Calculated properties

| formula | symmetry | system | theory | remark | lowest stable charge [e] |
|---|---|---|---|---|---|
| ScAl7N8 | Cm | interstitial P, an ordered alloy | DD-RSH-CAM | a lower state may be missing; the guest may have taken a host atom's site; a charge may not be stable; this method missed its lab check | -3 |
| indium aluminum arsenide InAl$_{3}$As$_{4}$ | P-43m, no. 215 | substitutional tantalum impurity at the indium site, alloy with ordered site occupancies | DD-RSH-CAM | a charge may not be stable | -1 |
| 2H-MoTe2 | P63/mmc | Sc on Mo's site | r2SCAN+rVV10 with HSE06 band edges | a charge may not be stable; this method missed its lab check | -3 |
| GaAl3P4 | P-43m | interstitial W, an ordered alloy | r2SCAN with HSE06 band edges | a lower state may be missing; a further charge may be stable | 0.00 |
| beta-Si$_{3}$N$_{4}$ | P6$_{3}$/m, no. 176 | substitutional gadolinium impurity at the silicon site | r2SCAN with HSE06 band edges | a charge may not be stable; a further charge may be stable; the carriers may be the host's own; this method missed its lab check | -3 |
| GaAlSb2 | P-4m2 | interstitial Ag, an ordered alloy | r2SCAN+rVV10 with HSE06 band edges | a lower state may be missing; the guest may have taken a host atom's site | -1 |
| 1T-HfS$_{2}$ | P-3m1, no. 164 | substitutional bismuth impurity at the sulfur site | DFT-HSE06 | a further charge may be stable; not checked against measurements | -1 |
| magnesium zinc selenide MgZnSe$_{2}$ | P-4m2, no. 115 | substitutional gadolinium impurity at the zinc site, alloy with ordered site occupancies | DD-RSH-CAM | a further charge may be stable; this method missed its lab check | -1 |
| Te-I | - | bromine substitutional | DFT-HSE06 | a charge may not be stable; this method missed its lab check | -1 |
| As$_{2}$Se$_{3}$ | C2/m, no. 12 | substitutional bismuth impurity at the selenium site, 4i Wyckoff site, 3 As neighbours, mean distance 2.58 Å | DD-RSH-CAM | this method missed its lab check | -1 |
| Si$_{2}$CN$_{4}$ | Aea2, no. 41 | substitutional hydrogen impurity at the nitrogen site, lattice site of multiplicity 8 and Wyckoff letter b, bonded to 1 C, bond lengths averaging 1.21 Å | DFT-HSE06 | a charge may not be stable; the carriers may be the host's own | -3 |
| indium aluminum phosphide InAl$_{3}$P$_{4}$ | P-43m, no. 215 | substitutional boron impurity at the phosphorus site, alloy with ordered site occupancies | DFT-HSE06 | - | -2 |